Calculated properties

compound; method; d_reactant(In-I), leaving ligand [Å]; cumulative Wiberg-Mayer bond order of the leaving ligand to the remaining fragment; relaxed force constant of the breaking bond [N/m]; q_Bader(leaving ligand) in the reactant [e]; electronic dissociation energy to unrelaxed fragments [kJ mol⁻¹]
gas-phase reaction InI2 → InI + I; PBE0-D3(BJ); 2.712; 1.08; 114; -0.41; 136